Formula	Symmetry	System	Method	Remark	Formation energy [eV]
Hg2CuTi-type Mn2CoGe	-	neutral point defect Mn_Ge, 32-atom cell, from the pure elements	PBEsol	doubtful	0.8
Mg2Pd4AuBi	R-3m	neutral Mg-on-Bi antisite, 32-atom cell, from the pure elements	vdW-DF-cx	doubtful: it includes the strain energy of another functional's geometry	-1.0